Within vdW-DF-C09, the (001) surface of Fe4Pt3Pd2 (space group C2/m) (7.7 Å thick film) is found to have a magnetic moment of 1.63 μB/atom.
Within r2SCAN, the (101) surface of Ba4AsP (space group P4/mmm) (17.6 Å thick film) is found to have a work function of 1.96 eV.
SrIn2S4 (space group I422) was studied in HSE06, where its onset of strong absorption (10 per μm) equals 4.235 eV, its reflectance at 589 nm equals 15.84 %, its refractive index at 589 nm equals 2.322, its extinction coefficient at 589 nm equals 0.000, its refractive index at 193 nm equals 2.596 and its extinction coefficient at 193 nm equals 1.346.
Te-site Br in Pt3Bi4Te2 (space group P31m) (sublattice concentration 1/6) was studied in r2SCAN, where its substitution energy equals 0.10 eV.
Within r²SCAN+D3(BJ), a neutral missing N atom (next to 3 Ca and 3 Sn) in Ca4Sn3GeN8 (space group R-3m) (pure-element reservoirs, 32-atom supercell) (remark: doubtful: it includes the strain energy of another functional's geometry) is found to have a formation energy of 3.06 eV.
A neutral missing Zn atom (site 5 of 5) in Sr2PtZn7 (space group P-4m2) (cell size N_atoms = 30) was studied in TASK, where its density of states within about 0.4 eV of the Fermi level equals 0.375 states/eV per atom.
SrMgZnGa2 (space group I-4m2) was studied in GAM, where its density of states within about 0.4 eV of the Fermi level equals 0.433 states/eV per atom.
Within MACE-MPA-0 (machine-learned potential), Ba2AuO2I (space group R-3m) is found to have a bulk modulus of 39 GPa.
Within PBEsol, Ag2AsSe3 (space group Imm2) is found to have a volume of 24.9 Å³/atom.
A neutral missing Zr atom in Zr2IrCo3 (space group R-3m) (cell size N_atoms = 24) was studied in PBEsol, where its density of states within about 0.4 eV of the Fermi level equals 1.260 states/eV per atom, its net spin moment of the cell equals 0.000 μB and its largest spin moment on one atom equals 0.001 μB.
Within SOGGA11, a neutral missing W atom (8-fold site) in V4W3Mn (space group P4/mmm) (cell size N_atoms = 32) is found to have a density of states within about 0.4 eV of the Fermi level of 0.821 states/eV per atom.
The (001) surface of ScNi4As2 (space group P4_2/mnm) (3.7 Å thick film) was studied in r2SCAN, where its mean distance to the nearest neighbour equals 2.328 Å, its distance between the film's outermost nuclei equals 2.563 Å and its shortest distance between two atoms equals 2.284 Å.
A neutral missing Ag atom (site 1 of 5) in PtAg15 (space group P-6m2) (32-atom cell, Ag-rich growth conditions) was studied in r2SCAN, where its formation energy equals 0.69 eV.
Within HSE06, the (11-20) surface of CoCu3Al6 (space group P3m1) (6.1 Å thick film) (remark: doubtful: it includes the strain energy of another functional's geometry) is found to have a surface energy of 1.45 J/m2.
The (11-20) surface of Au2Sb (space group P6_3/mmc) (6.2 Å thick film) was studied in HSE06, where its computed band gap equals 0.00 eV.
The (110) surface of Ti3IrCo2 (space group P4/mmm) (8.3 Å film) was studied in r2SCAN (remark: doubtful), where its density of states within about 0.2 eV of the Fermi level equals 0.561 states/eV per atom, its spin polarisation near the Fermi level equals 22.51 % and its largest spin moment on one atom equals 1.353 μB.
Within rVV10, S-site P (site 1 of 3) in WMo3S3Te5 (space group Pm) (16.7% P doping) is found to have a computed widest gap near the Fermi level of 0.216 eV and a computed gap between filled and empty levels of 0.000 eV.
A neutral In vacancy (site 3 of 4) in In2AlPAs2 (space group P3m1) (48-atom cell) was studied in r2SCAN (remark: doubtful: a missing or small moment may come from starting with too little spin, or none), where its computed gap between filled and empty levels equals 0.000 eV.
Cu3Al4 (space group R-3m) was studied in optB88-vdW, where its density of states within about 0.2 eV of the Fermi level equals 0.325 states/eV per atom.
S-site Se (next to 2 Nb and 1 W) in a sheet of NbWSnS6 (sublattice concentration 1/30) was studied in r2SCAN, where its density of states within about 0.4 eV of the Fermi level equals 0.286 states/eV per atom.
Co-site Mn in CoNi2Cu2 (space group P-3m1) (sublattice concentration 1/7) was studied in r2SCAN, where its substitution energy equals -0.41 eV.
ZrSc17As6P9S3 (space group P1) was studied in optPBE-vdW, where its density of states within about 0.4 eV of the Fermi level equals 0.254 states/eV per atom.
Within r2SCAN, the (100) surface of BaPdAlSi2 (space group I-4m2) (4.3 Å thick film) is found to have a work function of 3.21 eV.
The (001) surface of Tl2RuCl2Br4 (space group C2/m) (17.5 Å thick film) was studied in HSE06, where its computed band gap equals 1.17 eV.
Within r2SCAN, the (110) surface of Ti5Mn4Co (space group P4/mmm) (4.2 Å thick film) (remark: doubtful) is found to have a mean distance to the nearest neighbour of 2.548 Å, a distance between the film's outermost nuclei of 2.584 Å and a shortest distance between two atoms of 2.410 Å.
Within vdW-DF, Zn-site Ir in zinc-blende ZnS (sublattice concentration 1/16) (remark: doubtful: it includes the strain energy of another functional's geometry) is found to have a substitution energy of 3.82 eV.
The (110) surface of tetragonal GeP (space group I4mm) (12.5 Å thick film) was studied in PBEsol (remark: doubtful), where its work function equals 4.51 eV.
Within rVV10, In-site Zn (site 5 of 5) in In5Ga3Se8 (space group P3m1) (sublattice concentration 1/15) (remark: doubtful) is found to have a net spin moment of the cell of 0.104 μB and a largest spin moment on one atom of 0.009 μB.
A neutral Pt vacancy (14-fold site) in Pt3Ni4Ge4 (space group P3m1) (33-atom cell, from the pure elements) was studied in HSE06 (remark: doubtful: it includes the strain energy of another functional's geometry), where its formation energy equals 1.32 eV.
Within r2SCAN, the (11-20) surface of ScTlGeBr6 (space group P312) (7.0 Å thick film) is found to have a surface energy of 0.10 J/m2.
A neutral missing Br atom in NbOBrI2 (space group C2) (cell size N_atoms = 30) was studied in optPBE-vdW (remark: doubtful: differences from other cells or methods may come from unequal k-meshes, smearings or other settings), where its largest spin moment on one atom equals 0.317 μB.
Within SOGGA, A15 Ti3Pt is found to have a density of states within about 0.4 eV of the Fermi level of 1.180 states/eV per atom.